First-principles data

## perovskite SrZrO3 with 1 Ga for Zr and 1 F for O in 8 formula units, lowest arrangement found, stress-free, space group P1, pseudocubic axes a ≤ b ≤ c
PBEsol on r2SCAN+rVV10 geometries results
remark: not checked against measurements
mean Born effective charge of F along a: -1.35 e
mean Born effective charge of F along b: -1.26 e
mean Born effective charge of F along c: -2.28 e